DFT results

Formula & Functional & Remark & Stretched Rh-C bond length in the TS geometry (bond breaking) [Å] & Magnitude of the imaginary vibrational wavenumber at the saddle point, slab kept rigid [1/cm] & Bader charge on the adsorbate in the transition state (net) [e] & Zero-point vibrational energy correction to the forward reaction barrier [eV] \\
\hline
removal of the CH$_{3}$C(O)CHC(CH$_{2}$)O ligand from adsorbed Rh(CH$_{3}$C(O)CHC(CH$_{2}$)O) on Rh(100) to form Rh* + CH$_{3}$C(O)CHC(CH$_{2}$)O* & rev-vdW-DF2 & the barrier may be too low, as DFT didn't follow the whole path; an earlier saddle may be higher & 3.07 & 56 & -0.91 & -0.02 \\